Relaxed structures from a DFT study of Pd on Ge's site at the 30° Shockley partial in Ge (Fd-3m)

They can include metastable forms and reference structures, such as a clean host or a free molecule. Learned potentials proposed many of the starting structures, and made any amorphous part.

The defect in the dipole's cell (Ge575Pd), relaxed in r2SCAN:
576
Lattice="21.4749 -19.7064 0.976 20.3655 19.7064 -0.8394 0 0 16.0607" pbc="T T T"
Ge 12.509 9.42 -0.351
Ge 28.732 10.25 -0.26
Ge 17.22 6.136 -0.181
Ge 24.191 6.101 -0.183
Ge 19.541 6.949 -0.155
Ge 26.48 6.96 -0.191
Ge 19.509 9.411 -0.193
Ge 26.416 9.411 -0.161
Ge 14.847 10.231 -0.235
Ge 21.833 10.202 -0.182
Ge 14.891 12.7 -0.189
Ge 17.274 3.678 -0.107
Ge 21.853 12.661 -0.071
Ge 17.237 13.504 -0.111
Ge 24.161 13.502 -0.118
Ge 24.204 15.962 -0.057
Ge 17.289 15.966 -0.032
Ge 19.635 16.773 0.016
Ge 15.195 0.398 0.068
Ge 12.93 -0.435 0.153
Ge 12.965 -2.906 0.289
Ge 26.891 -2.864 0.262
Ge 29.332 -6.947 0.421
Ge 10.737 -6.308 0.47
Ge 31.668 -6.09 0.523
Ge 10.736 -3.901 0.466
Ge 31.67 -3.593 0.463
Ge 8.396 -7.026 0.602
Ge 6.138 -2.899 0.715
Ge 34.042 -2.835 0.882
Ge 6.202 -0.412 0.887
Ge 3.946 0.425 0.989
Ge 41.302 -0.448 1.136
Ge 39.017 0.405 1.181
Ge 4.234 2.885 1.211
Ge 6.603 3.688 1.285
Ge 34.263 -0.386 1.352
Ge 6.649 6.156 1.368
Ge 34.562 3.767 1.498
Ge 34.581 6.206 1.542
Ge 8.999 6.941 1.575
Ge 11.353 10.27 1.632
Ge 32.256 3.001 1.718
Ge 13.705 6.128 1.734
Ge 29.947 7.012 1.673
Ge 29.928 9.451 1.702
Ge 9.596 -0.66 1.799
Ge 11.431 2.804 1.75
Ge 13.75 3.663 1.823
Ge 27.655 6.158 1.805
Ge 16.032 6.947 1.809
Ge 23.018 6.893 1.815
Ge 16.016 9.409 1.783
Ge 18.348 10.213 1.819
Ge 18.449 2.843 1.923
Ge 25.412 2.869 1.918
Ge 20.761 3.647 1.919
Ge 27.705 3.704 1.856
Ge 20.703 6.093 1.852
Ge 22.845 9.314 1.856
Ge 25.186 10.204 1.866
Ge 18.399 12.674 1.9
Ge 25.281 12.66 1.881
Ge 30.091 -0.392 2.015
Ge 25.55 0.412 2.012
Ge 20.748 13.428 2.001
Ge 20.773 15.923 2.025
Ge 23.078 16.801 1.977
Ge 16.281 -0.429 2.13
Ge 23.252 -0.42 2.051
Ge 11.746 0.377 2.135
Ge 18.58 0.393 2.083
Ge 18.769 -16.824 2.199
Ge 21.088 -15.986 2.18
Ge 21.068 -3.692 2.205
Ge 16.418 -2.883 2.224
Ge 23.381 -2.874 2.208
Ge 21.138 -13.527 2.252
Ge 16.524 -12.689 2.31
Ge 23.466 -12.708 2.266
Ge 16.523 -10.238 2.336
Ge 23.483 -10.246 2.296
Ge 18.835 -9.42 2.295
Ge 25.812 -9.432 2.342
Ge 18.812 -6.966 2.28
Ge 25.801 -6.968 2.32
Ge 21.126 -6.148 2.267
Ge 14.125 -3.715 2.294
Ge 28.086 -3.679 2.315
Ge 14.168 -6.169 2.35
Ge 28.13 -6.146 2.401
Ge 9.575 -3.018 2.44
Ge 30.407 -2.819 2.395
Ge 32.241 0.644 2.357
Ge 30.497 -10.279 2.505
Ge 11.885 -9.461 2.461
Ge 11.877 -7.023 2.487
Ge 32.849 -6.95 2.567
Ge 7.231 -6.23 2.63
Ge 7.268 -3.787 2.669
Ge 35.199 -6.168 2.782
Ge 7.581 0.38 2.806
Ge 35.243 -3.7 2.871
Ge 37.613 -2.902 2.956
Ge 2.83 -0.428 2.992
Ge 0.549 0.418 3.054
Ge 37.894 -0.442 3.181
Ge 35.638 0.398 3.276
Ge 7.804 2.827 3.273
Ge 35.698 2.884 3.451
Ge 10.179 6.082 3.619
Ge 33.424 7.012 3.569
Ge 10.176 3.586 3.684
Ge 31.095 3.887 3.691
Ge 31.085 6.293 3.691
Ge 12.515 6.939 3.716
Ge 12.525 9.423 3.67
Ge 19.629 9.363 3.733
Ge 28.764 10.239 3.736
Ge 17.203 6.119 3.83
Ge 19.529 6.921 3.842
Ge 26.487 6.975 3.818
Ge 26.443 9.427 3.822
Ge 14.868 10.238 3.788
Pd 21.856 10.282 3.82
Ge 14.887 12.711 3.827
Ge 14.944 2.844 3.876
Ge 21.946 2.859 3.945
Ge 28.865 2.893 3.861
Ge 17.267 3.662 3.91
Ge 24.244 3.696 3.923
Ge 24.176 6.157 3.858
Ge 17.23 13.51 3.902
Ge 24.192 13.554 3.91
Ge 28.903 0.422 3.994
Ge 17.274 15.973 3.989
Ge 24.242 16.008 3.96
Ge 19.612 16.804 4.02
Ge 19.794 -0.416 4.082
Ge 26.638 -0.413 4.072
Ge 15.071 0.393 4.119
Ge 22.092 0.405 4.056
Ge 21.919 12.667 4.076
Ge 22.221 -16.815 4.18
Ge 17.636 -15.984 4.229
Ge 24.561 -15.985 4.201
Ge 17.593 -3.697 4.232
Ge 24.561 -3.697 4.24
Ge 19.896 -2.872 4.201
Ge 12.763 -0.46 4.234
Ge 17.671 -13.526 4.296
Ge 24.621 -13.524 4.277
Ge 19.986 -12.702 4.269
Ge 26.961 -12.713 4.341
Ge 19.993 -10.243 4.298
Ge 22.314 -9.427 4.3
Ge 15.343 -6.973 4.345
Ge 22.293 -6.969 4.284
Ge 17.65 -6.151 4.289
Ge 24.616 -6.155 4.31
Ge 12.968 -2.907 4.312
Ge 26.875 -2.862 4.281
Ge 13.061 -10.264 4.435
Ge 26.989 -10.244 4.364
Ge 15.362 -9.422 4.352
Ge 29.338 -6.947 4.435
Ge 29.33 -9.431 4.483
Ge 10.695 -6.174 4.491
Ge 31.677 -6.094 4.533
Ge 10.68 -3.711 4.498
Ge 31.689 -3.6 4.471
Ge 8.4 -7.021 4.614
Ge 6.198 -2.907 4.721
Ge 6.409 -0.443 4.833
Ge 34.079 -2.857 4.877
Ge 32.311 0.638 4.923
Ge 4.102 0.412 4.951
Ge 41.232 -0.427 5.184
Ge 4.257 2.881 5.212
Ge 34.448 -0.423 5.257
Ge 38.944 0.412 5.253
Ge 6.619 3.682 5.279
Ge 6.66 6.152 5.372
Ge 34.584 3.777 5.479
Ge 32.289 2.99 5.598
Ge 34.588 6.214 5.55
Ge 9.006 6.941 5.585
Ge 11.355 10.273 5.647
Ge 29.945 7.019 5.738
Ge 29.929 9.456 5.738
Ge 11.407 2.797 5.782
Ge 13.743 3.655 5.845
Ge 13.709 6.129 5.756
Ge 27.65 6.164 5.82
Ge 16.047 6.953 5.826
Ge 23 7.069 5.825
Ge 16.088 9.419 5.78
Ge 22.971 9.572 5.833
Ge 18.463 10.221 5.781
Ge 30.264 -0.365 5.921
Ge 18.467 2.868 5.938
Ge 25.406 2.873 5.936
Ge 20.779 3.694 5.938
Ge 27.698 3.709 5.864
Ge 20.721 6.156 5.863
Ge 25.321 10.251 5.857
Ge 18.411 12.686 5.895
Ge 25.332 12.697 5.89
Ge 20.709 13.583 5.977
Ge 20.76 16.028 6.03
Ge 23.092 16.83 5.985
Ge 16.327 -0.42 6.096
Ge 23.224 -0.419 6.099
Ge 18.617 0.412 6.066
Ge 25.512 0.415 6.075
Ge 18.754 -16.819 6.223
Ge 21.079 -15.983 6.202
Ge 21.065 -3.692 6.223
Ge 16.427 -2.877 6.231
Ge 23.376 -2.874 6.226
Ge 21.134 -13.524 6.271
Ge 16.529 -12.684 6.317
Ge 23.461 -12.701 6.285
Ge 16.524 -10.234 6.348
Ge 23.482 -10.24 6.312
Ge 18.836 -9.418 6.311
Ge 18.811 -6.964 6.3
Ge 25.808 -6.96 6.334
Ge 21.124 -6.148 6.285
Ge 14.135 -3.714 6.316
Ge 28.104 -3.661 6.324
Ge 11.576 0.361 6.258
Ge 11.887 -9.463 6.445
Ge 25.815 -9.425 6.359
Ge 11.884 -7.026 6.449
Ge 14.177 -6.168 6.358
Ge 28.141 -6.133 6.41
Ge 30.437 -2.801 6.395
Ge 30.501 -10.28 6.518
Ge 32.845 -6.947 6.586
Ge 9.556 -2.991 6.592
Ge 7.266 -6.206 6.652
Ge 7.262 -3.772 6.717
Ge 35.192 -6.16 6.804
Ge 35.23 -3.689 6.905
Ge 7.396 0.423 6.936
Ge 37.591 -2.888 6.98
Ge 2.905 -0.407 6.952
Ge 0.614 0.42 7.024
Ge 37.744 -0.418 7.246
Ge 9.533 -0.639 7.265
Ge 7.768 2.854 7.309
Ge 35.442 0.448 7.359
Ge 35.654 2.916 7.475
Ge 10.173 6.09 7.638
Ge 33.429 7.013 7.582
Ge 10.158 3.596 7.706
Ge 31.153 3.702 7.689
Ge 31.134 6.165 7.696
Ge 12.514 6.942 7.732
Ge 12.539 9.425 7.672
Ge 24.165 6.186 7.843
Ge 26.484 6.973 7.832
Ge 19.548 9.429 7.848
Ge 14.891 10.236 7.784
Ge 28.776 10.262 7.758
Ge 14.894 12.705 7.834
Ge 29.072 0.448 7.945
Ge 14.969 2.856 7.889
Ge 28.864 2.896 7.867
Ge 17.283 3.69 7.925
Ge 24.234 3.716 7.921
Ge 17.235 6.149 7.852
Ge 19.555 6.968 7.87
Ge 26.477 9.421 7.851
Ge 21.86 10.263 7.902
Ge 17.236 13.51 7.901
Ge 24.171 13.524 7.907
Ge 21.941 2.866 7.959
Ge 21.848 12.719 7.962
Ge 17.287 15.975 7.991
Ge 24.209 15.981 7.974
Ge 19.614 16.838 8.045
Ge 19.747 -0.415 8.11
Ge 26.764 -0.41 8.05
Ge 15.202 0.407 8.1
Ge 22.046 0.408 8.083
Ge 22.235 -16.814 8.187
Ge 17.613 -15.981 8.25
Ge 24.574 -15.987 8.205
Ge 17.587 -3.693 8.249
Ge 19.89 -2.871 8.218
Ge 12.938 -0.427 8.185
Ge 17.659 -13.522 8.313
Ge 24.628 -13.526 8.285
Ge 19.979 -12.703 8.287
Ge 26.969 -12.721 8.35
Ge 19.993 -10.244 8.314
Ge 22.314 -9.425 8.316
Ge 22.299 -6.966 8.298
Ge 17.64 -6.149 8.306
Ge 24.623 -6.149 8.324
Ge 24.568 -3.689 8.252
Ge 12.973 -2.898 8.321
Ge 26.89 -2.863 8.291
Ge 13.045 -10.246 8.45
Ge 26.992 -10.249 8.375
Ge 15.357 -9.428 8.368
Ge 15.333 -6.978 8.363
Ge 29.333 -6.947 8.45
Ge 29.33 -9.431 8.495
Ge 10.754 -6.298 8.5
Ge 10.745 -3.892 8.498
Ge 31.671 -3.592 8.492
Ge 8.419 -7.015 8.631
Ge 31.669 -6.089 8.552
Ge 6.145 -2.887 8.745
Ge 34.043 -2.833 8.91
Ge 6.207 -0.402 8.918
Ge 3.951 0.438 9.023
Ge 41.292 -0.404 9.165
Ge 39.006 0.426 9.21
Ge 4.235 2.895 9.241
Ge 6.605 3.693 9.316
Ge 34.264 -0.384 9.381
Ge 6.652 6.159 9.398
Ge 34.561 3.769 9.528
Ge 34.581 6.208 9.572
Ge 9.002 6.944 9.605
Ge 32.256 3.002 9.747
Ge 29.951 7.014 9.7
Ge 29.944 9.452 9.734
Ge 11.363 10.272 9.654
Ge 9.602 -0.65 9.831
Ge 11.437 2.813 9.782
Ge 13.717 6.139 9.767
Ge 27.658 6.159 9.828
Ge 16.046 6.96 9.842
Ge 16.039 9.424 9.819
Ge 25.41 2.879 9.931
Ge 13.757 3.672 9.855
Ge 27.706 3.704 9.883
Ge 20.713 6.141 9.891
Ge 23.024 6.964 9.878
Ge 23.011 9.417 9.894
Ge 18.367 10.239 9.854
Ge 25.317 10.235 9.865
Ge 18.382 12.701 9.92
Ge 25.315 12.685 9.893
Ge 30.092 -0.391 10.044
Ge 25.549 0.417 10.032
Ge 18.46 2.863 9.957
Ge 20.772 3.684 9.957
Ge 20.702 13.534 9.975
Ge 20.753 15.99 10.035
Ge 23.077 16.814 10.006
Ge 23.252 -0.417 10.08
Ge 18.587 0.409 10.115
Ge 18.761 -16.809 10.23
Ge 21.087 -15.984 10.21
Ge 21.069 -3.691 10.235
Ge 23.382 -2.872 10.237
Ge 16.288 -0.419 10.161
Ge 11.752 0.386 10.165
Ge 21.138 -13.526 10.282
Ge 16.524 -12.687 10.34
Ge 23.466 -12.707 10.296
Ge 23.483 -10.246 10.325
Ge 18.834 -9.42 10.325
Ge 18.813 -6.966 10.311
Ge 25.802 -6.969 10.349
Ge 21.127 -6.147 10.297
Ge 14.131 -3.711 10.326
Ge 28.088 -3.681 10.342
Ge 16.423 -2.876 10.255
Ge 16.52 -10.237 10.366
Ge 25.813 -9.432 10.37
Ge 14.175 -6.165 10.382
Ge 28.131 -6.147 10.429
Ge 30.408 -2.818 10.425
Ge 32.241 0.645 10.387
Ge 30.505 -10.276 10.529
Ge 11.897 -9.459 10.493
Ge 11.884 -7.02 10.52
Ge 9.584 -3.007 10.472
Ge 32.85 -6.948 10.595
Ge 7.257 -6.213 10.656
Ge 7.279 -3.774 10.697
Ge 35.2 -6.166 10.808
Ge 7.581 0.378 10.841
Ge 35.242 -3.698 10.9
Ge 37.611 -2.899 10.982
Ge 2.832 -0.42 11.021
Ge 0.549 0.426 11.09
Ge 37.895 -0.439 11.21
Ge 35.638 0.399 11.307
Ge 7.802 2.826 11.305
Ge 35.697 2.886 11.482
Ge 10.178 6.082 11.649
Ge 33.425 7.012 11.6
Ge 10.173 3.585 11.714
Ge 31.096 3.887 11.722
Ge 31.086 6.294 11.722
Ge 12.513 6.939 11.745
Ge 12.517 9.424 11.696
Ge 26.5 6.969 11.848
Ge 14.852 10.241 11.813
Ge 28.787 10.239 11.773
Ge 14.95 2.853 11.907
Ge 28.865 2.894 11.89
Ge 17.272 3.678 11.943
Ge 24.252 3.679 11.944
Ge 17.218 6.138 11.868
Ge 24.197 6.134 11.88
Ge 19.541 6.954 11.891
Ge 19.524 9.414 11.866
Ge 26.479 9.42 11.859
Ge 21.84 10.238 11.89
Ge 14.877 12.713 11.859
Ge 17.218 13.517 11.932
Ge 24.178 13.515 11.92
Ge 28.903 0.421 12.023
Ge 21.948 2.859 11.974
Ge 21.86 12.695 11.961
Ge 17.27 15.979 12.018
Ge 24.225 15.974 11.981
Ge 19.794 -0.417 12.111
Ge 26.639 -0.416 12.092
Ge 15.074 0.4 12.149
Ge 22.093 0.405 12.085
Ge 19.607 16.809 12.058
Ge 22.221 -16.811 12.212
Ge 24.561 -15.983 12.233
Ge 19.897 -2.872 12.232
Ge 17.633 -15.978 12.263
Ge 17.669 -13.522 12.329
Ge 24.622 -13.522 12.308
Ge 19.987 -12.704 12.301
Ge 19.993 -10.245 12.329
Ge 22.314 -9.428 12.33
Ge 22.294 -6.969 12.314
Ge 17.651 -6.151 12.32
Ge 24.617 -6.156 12.339
Ge 17.594 -3.698 12.263
Ge 24.562 -3.698 12.268
Ge 12.971 -2.904 12.343
Ge 26.876 -2.865 12.306
Ge 12.767 -0.456 12.264
Ge 26.962 -12.712 12.371
Ge 26.992 -10.243 12.391
Ge 15.363 -9.423 12.387
Ge 15.345 -6.974 12.378
Ge 13.061 -10.264 12.472
Ge 29.333 -9.43 12.51
Ge 29.34 -6.946 12.464
Ge 10.698 -6.173 12.524
Ge 10.683 -3.71 12.529
Ge 31.69 -3.6 12.501
Ge 8.405 -7.02 12.645
Ge 31.68 -6.094 12.564
Ge 6.184 -2.925 12.75
Ge 34.08 -2.858 12.909
Ge 6.4 -0.458 12.862
Ge 4.099 0.409 12.983
Ge 32.311 0.637 12.954
Ge 41.228 -0.425 13.22
Ge 4.255 2.878 13.244
Ge 34.449 -0.423 13.288
Ge 38.941 0.413 13.284
Ge 6.616 3.68 13.311
Ge 6.658 6.15 13.402
Ge 34.584 3.776 13.511
Ge 32.288 2.99 13.629
Ge 34.588 6.213 13.582
Ge 9.003 6.94 13.615
Ge 11.345 10.272 13.674
Ge 11.401 2.79 13.811
Ge 13.699 6.121 13.786
Ge 29.947 7.017 13.771
Ge 16.019 9.412 13.829
Ge 29.923 9.453 13.785
Ge 13.734 3.649 13.875
Ge 27.7 3.704 13.896
Ge 20.71 6.13 13.905
Ge 27.654 6.161 13.856
Ge 16.03 6.946 13.858
Ge 23.024 6.943 13.884
Ge 22.998 9.394 13.874
Ge 18.346 10.225 13.864
Ge 25.302 10.22 13.876
Ge 18.382 12.686 13.932
Ge 25.301 12.671 13.917
Ge 30.264 -0.366 13.951
Ge 18.461 2.857 13.968
Ge 25.415 2.851 13.958
Ge 20.772 3.674 13.969
Ge 20.71 13.503 13.985
Ge 20.765 15.965 14.041
Ge 23.088 16.804 14.012
Ge 16.323 -0.426 14.126
Ge 23.225 -0.426 14.127
Ge 18.613 0.404 14.096
Ge 25.517 0.399 14.099
Ge 21.079 -15.986 14.236
Ge 18.753 -16.819 14.254
Ge 21.134 -13.526 14.303
Ge 23.461 -12.702 14.316
Ge 23.484 -10.24 14.342
Ge 18.837 -9.42 14.342
Ge 18.811 -6.966 14.331
Ge 21.124 -6.151 14.315
Ge 14.133 -3.717 14.346
Ge 21.065 -3.695 14.253
Ge 16.425 -2.881 14.261
Ge 23.377 -2.879 14.254
Ge 11.57 0.354 14.287
Ge 16.529 -12.685 14.351
Ge 16.525 -10.236 14.383
Ge 25.817 -9.425 14.388
Ge 25.809 -6.959 14.363
Ge 14.175 -6.171 14.39
Ge 28.141 -6.133 14.44
Ge 28.103 -3.66 14.353
Ge 30.438 -2.802 14.425
Ge 30.495 -10.28 14.547
Ge 11.883 -9.465 14.485
Ge 11.881 -7.029 14.483
Ge 32.843 -6.948 14.619
Ge 9.545 -3.003 14.62
Ge 7.241 -6.226 14.678
Ge 7.251 -3.789 14.746
Ge 35.191 -6.161 14.84
Ge 35.23 -3.691 14.938
Ge 37.593 -2.892 15.014
Ge 2.9 -0.427 14.977
Ge 7.389 0.411 14.965
Ge 0.612 0.408 15.059
Ge 9.526 -0.65 15.293
Ge 37.745 -0.422 15.278
Ge 7.763 2.845 15.338
Ge 35.443 0.446 15.391
Ge 35.655 2.913 15.506
Ge 33.428 7.011 15.614
Ge 10.152 3.589 15.736
Ge 31.153 3.701 15.72
Ge 10.165 6.083 15.668
Ge 31.133 6.164 15.73
Ge 12.502 6.936 15.761
Ge 14.96 2.847 15.917
Ge 28.864 2.894 15.901
Ge 29.072 0.446 15.976
Ge 21.94 2.842 15.986
Ge 24.245 3.656 15.955
Ge 19.743 -0.426 16.139
Ge 26.764 -0.411 16.084
Ge 22.043 0.39 16.111
Ge 22.235 -16.823 16.222
Ge 24.573 -15.992 16.237
Ge 19.888 -2.878 16.248
Ge 17.615 -15.987 16.283
Ge 17.661 -13.527 16.347
Ge 24.627 -13.529 16.317
Ge 19.979 -12.704 16.318
Ge 19.994 -10.245 16.345
Ge 22.316 -9.425 16.347
Ge 22.3 -6.966 16.329
Ge 17.638 -6.153 16.336
Ge 17.584 -3.698 16.279
Ge 24.568 -3.69 16.283
Ge 26.968 -12.723 16.381
Ge 26.99 -10.25 16.407
Ge 15.357 -9.43 16.401
Ge 15.331 -6.98 16.394
Ge 24.623 -6.15 16.355
Ge 13.044 -10.248 16.485
Ge 29.328 -9.432 16.527
